| Crystal | System | Functional | Remark | Result |
|---|---|---|---|---|
| a-HfO<sub>2</sub>-coated a-InGaZnO<sub>4</sub> | O vacancy (charge +2; 1.8 Å into the amorphous HfO2 from the interface; nearest its centre are O at 1.8 Å, Hf at 2.2 Å and O at 2.4 Å) in a stack | PBEsol on HSE06 geometries | atoms' shifts narrowly missed their lab check; one small model of the interface | defect-induced initial-state O 1s core-level shift for one atom 2.7 Å from the defect center 0.49 eV; defect-induced O 1s XPS binding energy shift in the initial-state approximation for the one atom of the lower-valued of 2 types located 2.8 Å from the center of the defect 0.35 eV; defect-induced ΔE<sub>B</sub>(O 1s) (initial state, one atom 2.8 Å from the defect center, higher of 2 distinct values there) 0.43 eV; defect-induced initial-state O 1s core-level shift for one atom 2.9 Å from the defect center 0.29 eV; defect-induced initial-state Hf 4f core-level shift for one atom 3.0 Å from the defect center 0.20 eV; defect-induced initial-state O 1s core-level shift for one atom 3.2 Å from the defect center 0.25 eV |
| atomistic model 2 of GeO<sub>2</sub> on the (001) surface of germanium | Ge dangling bond (backed by three Ge) (charge -1; 0.3 Å into the amorphous GeO2 from the interface; nearest its centre are Ge at 0.0 Å, Ge at 2.5 Å and Ge at 2.6 Å) in a stack | PBEsol on HSE06 geometries | atoms' shifts narrowly missed their lab check; one small model of the interface | defect-induced initial-state O 1s core-level shift for one atom 3.6 Å from the defect center -0.21 eV; defect-induced initial-state O 1s core-level shift for one atom 3.7 Å from the defect center -0.50 eV; initial-state ΔBE(O 1s) due to the defect (avg. of 2 atoms, lower ΔBE of 2 site types 3.8 Å from defect center) -0.40 eV; defect-induced ΔE<sub>B</sub>(O 1s) (initial state, one atom 3.8 Å from the defect center, higher of 2 distinct values there) -0.33 eV; defect-induced initial-state Ge 2p core-level shift for one atom 3.9 Å from the defect center -0.16 eV; defect-induced Ge 2p XPS binding energy shift in the initial-state approximation for an atom located 4.0 Å from the center of the defect, ranked 3rd of the 3 types there in descending order of value -0.28 eV |
| SiO<sub>2</sub>-covered Si(110) | Si dangling bond (backed by three O) with P in place of the Si (charge 0; 4.3 Å into the amorphous SiO2 from the interface; nearest its centre are P at 0.0 Å, O at 1.6 Å and O at 1.6 Å) in a stack | PBEsol on HSE06 geometries | atoms' shifts narrowly missed their lab check; one small model of the interface | defect-induced O 1s XPS binding energy shift in the initial-state approximation for the one atom of the lower-valued of 2 types located 3.7 Å from the center of the defect -0.04 eV; defect-induced ΔE<sub>B</sub>(O 1s) (initial state, one atom 3.7 Å from the defect center, higher of 2 distinct values there) 0.02 eV; defect-induced O 1s XPS binding energy shift in the initial-state approximation for the one atom of the lower-valued of 2 types located 3.8 Å from the center of the defect 0.00 eV; defect-induced ΔE<sub>B</sub>(O 1s) (initial state, one atom 3.8 Å from the defect center, higher of 2 distinct values there) 0.09 eV; defect-induced initial-state O 1s core-level shift for one atom 4.0 Å from the defect center 0.01 eV; defect-induced O 1s core-level binding energy shift (initial-state approximation, mean of 3 atoms at 4.1 Å from the defect centre) -0.01 eV |
| a-Al<sub>2</sub>O<sub>3</sub>-coated a-In<sub>3</sub>GaZn<sub>2</sub>O<sub>8</sub> | interstitial H (charge +1; 3.6 Å into the amorphous Al2O3 from the interface; nearest its centre are H at 0.0 Å, O at 1.0 Å and O at 2.1 Å) in a stack | PBEsol on HSE06 geometries | atoms' shifts narrowly missed their lab check; one small model of the interface; includes a wider rearrangement of the stack | defect-induced initial-state O 1s core-level shift for one atom 2.6 Å from the defect center 0.37 eV; defect-induced O 1s XPS binding energy shift in the initial-state approximation for an atom located 2.7 Å from the center of the defect, ranked 3rd of the 3 types there in descending order of value 0.28 eV; defect-induced initial-state O 1s binding-energy shift for one atom 2.7 Å from the defect center (2nd highest value among 3 site types at that distance) 0.41 eV; initial-state O 1s BE shift due to the defect for the atom with the highest of 3 distinct values 2.7 Å from its center 0.62 eV; defect-induced initial-state Al 2p core-level shift for one atom 2.7 Å from the defect center 0.29 eV; defect-induced initial-state O 1s core-level shift for one atom 2.8 Å from the defect center 0.36 eV |
| a-La<sub>2</sub>O<sub>3</sub>-coated a-HfO<sub>2</sub> | O vacancy (charge +1; spin moment 1 μB; 3.5 Å into the amorphous La2O3 from the interface; nearest its centre are O at 2.4 Å, La at 2.5 Å and La at 2.5 Å) in a stack | PBEsol on HSE06 geometries | atoms' shifts narrowly missed their lab check; one small model of the interface | defect-induced O 1s core-level binding energy shift (initial-state approximation, mean of 2 atoms at 3.1 Å from the defect centre) 0.10 eV; defect-induced O 1s core-level binding energy shift (initial-state approximation, mean of 2 atoms at 3.5 Å from the defect centre) 0.08 eV; defect-induced O 1s core-level binding energy shift (initial-state approximation, mean of 2 atoms at 3.8 Å from the defect centre) 0.06 eV; defect-induced initial-state O 1s core-level shift for one atom 3.9 Å from the defect center 0.10 eV; defect-induced O 1s core-level binding energy shift (initial-state approximation, mean of 2 atoms at 4.1 Å from the defect centre) 0.07 eV; defect-induced initial-state La 3d core-level shift for one atom 4.2 Å from the defect center 0.19 eV |
| a-HfO<sub>2</sub>-coated a-In<sub>3</sub>GaZn<sub>2</sub>O<sub>8</sub> | O vacancy with added 2 H (charge +2; 1.3 Å into the amorphous In3GaZn2O8 from the interface; nearest its centre are In at 0.5 Å, O at 1.8 Å and O at 1.9 Å) in a stack | PBEsol on HSE06 geometries | atoms' shifts narrowly missed their lab check; one small model of the interface | defect-induced ΔE<sub>B</sub>(O 1s) (initial state, one atom 3.9 Å from the defect center, higher of 2 distinct values there) 0.84 eV; defect-induced initial-state O 1s core-level shift for one atom 4.1 Å from the defect center 0.57 eV; defect-induced initial-state O 1s core-level shift for one atom 4.6 Å from the defect center 0.25 eV; defect-induced initial-state Hf 4f core-level shift for one atom 4.9 Å from the defect center 0.33 eV; defect-induced initial-state O 1s core-level shift for one atom 5.0 Å from the defect center 0.34 eV; defect-induced initial-state O 1s core-level shift for one atom 5.3 Å from the defect center 0.39 eV |
| SiO<sub>2</sub>/4H-SiC (polar faces) | C dangling bond (backed by three Si, a C adatom over a second-layer C) with N in place of the C (charge -1; spin moment 1 μB; 0.3 Å into the amorphous SiO2 from the interface at the Si face (0001) of 4H-SiC; nearest its centre are N at 0.0 Å, Si at 1.8 Å and Si at 1.8 Å) in a stack | PBEsol on HSE06 geometries | atoms' shifts narrowly missed their lab check; one small model of the interface; its carriers may lie in a trap of the stack's own; atoms move off their sites | defect-induced ΔE<sub>B</sub>(O 1s) (initial state, one atom 3.5 Å from the defect center, higher of 2 distinct values there) -0.41 eV; defect-induced initial-state Si 2p core-level shift for one atom 3.5 Å from the defect center -0.75 eV; defect-induced initial-state O 1s core-level shift for one atom 3.6 Å from the defect center -0.44 eV; defect-induced initial-state O 1s core-level shift for one atom 3.7 Å from the defect center -0.53 eV; defect-induced C 1s core-level binding energy shift (initial-state approximation, mean of 2 atoms at 3.7 Å from the defect centre) -0.36 eV; defect-induced initial-state Si 2p core-level shift for one atom 3.7 Å from the defect center -0.49 eV |
| a-ZrO<sub>2</sub>-coated a-Al<sub>2</sub>O<sub>3</sub> | O vacancy (charge +1; spin moment 1 μB; 5.6 Å into the amorphous ZrO2 from the interface; nearest its centre are O at 2.2 Å, Zr at 2.5 Å and O at 2.6 Å) in a stack | PBEsol on HSE06 geometries | atoms' shifts narrowly missed their lab check; one small model of the interface; includes a wider rearrangement of the stack | defect-induced ΔE<sub>B</sub>(O 1s) (initial state, one atom 3.3 Å from the defect center, higher of 2 distinct values there) 0.24 eV; defect-induced O 1s XPS binding energy shift in the initial-state approximation for the one atom of the lower-valued of 2 types located 3.5 Å from the center of the defect -0.02 eV; defect-induced ΔE<sub>B</sub>(O 1s) (initial state, one atom 3.5 Å from the defect center, higher of 2 distinct values there) 0.10 eV; defect-induced initial-state Zr 3d core-level shift for one atom 3.6 Å from the defect center 0.10 eV; defect-induced initial-state O 1s core-level shift for one atom 3.6 Å from the defect center 0.06 eV |